Computed values

monoclinic silver copper fluoride (Ag2Cu3F10) (No. 12)
functional: DFT (r2SCAN)
magnetisation: 0.13 T
spin polarisation at Fermi level: -11 %

trigonal lead chromium plutonium oxide (PbCrPuO6) (No. 163)
functional: DFT (r2SCAN)
magnetisation: 0.36 T

triclinic LiV2F10·2H2O (No. 1)
functional: r2SCAN+U+rVV10
magnetisation: 0.059 T

monoclinic V-Ni-Rh compound VNi2Rh6 (No. 12)
functional: DFT (r2SCAN)
magnetisation: 0.20 T
spin polarisation at Fermi level: -11 %

orthorhombic rubidium sodium titanium chloride (Rb2NaTiCl6) (No. 71)
functional: r2SCAN+U+rVV10
magnetisation: 0.044 T

orthorhombic K3PuSi2O7 (No. 63)
functional: DFT (r2SCAN)
magnetisation: 0.28 T

rhombohedral thallium uranium vanadium selenide (Tl3U3VSe8) (No. 166)
functional: r2SCAN+rVV10
magnetisation: 0.26 T
spin polarisation at Fermi level: 100 %

Sr2FeZrO6 (P4/mmm)
functional: r2SCAN+U
magnetisation: 0.36 T
spin polarisation at Fermi level: 100 %

monoclinic V-Ru-Pd compound V2RuPd6 (No. 12)
functional: DFT (r2SCAN)
magnetisation: 0.17 T
spin polarisation at Fermi level: 45 %

orthorhombic lithium plutonium oxide (Li2PuO4) (No. 62)
functional: DFT (r2SCAN)
magnetisation: 0.29 T

tetragonal Sc-Co-Pt compound Sc2CoPt (No. 123)
functional: DFT (r2SCAN)
magnetisation: 0.13 T
spin polarisation at Fermi level: 53 %

trigonal RbNiSbF6 (No. 143)
functional: r2SCAN+U
magnetisation: 0.15 T